DFT results

As measured, Hf3N4 (cubic (c-Hf3N4), I-43d) has a bulk modulus of 227 GPa. DFT (PBEsol) gives Hf3N4 (space group C2/m) a bulk modulus B of 214 GPa.
EAM (force field) predicts that L10 NiPd (space group P4/mmm) has a bulk modulus B of 155 GPa.
DFT (PBEsol) gives CaNiCu4 (space group P-6m2) a bulk modulus B of 116 GPa.
Stillinger-Weber (force field) gives Cd5HgSSe5 (space group R3) a bulk modulus B of 54 GPa.